hybrid DFT (HSE06) run on CdO (space group P6_3mc), P = 8 GPa finished: computed smallest valence-to-conduction band gap at the same k-point = 1.045 eV [measured: CdO (rock salt, Fm-3m) at ambient pressure: smallest direct gap 2.3 eV]
vdW-DF run on Zn3SSeTe (space group Imm2), [010] axis strained uniaxially by +1.5% finished: computed smallest valence-to-conduction band gap at the same k-point = 1.341 eV
WC run on Sc3Ga2Al3As8 (space group Cmm2) finished: computed smallest valence-to-conduction band gap at the same k-point = 0.576 eV
HSE06+D3(BJ) run on SeOCl2 (space group P2_1/m), P = 1.5 GPa finished: computed smallest valence-to-conduction band gap at the same k-point = 4.235 eV, optical transition energy (median) = 7.138 eV